r2SCAN predicts that the (101̄0) facet of ScCoGe (P6̄2m) (film thickness 5.5 Å) has a calculated band gap E_g of 0.00 eV.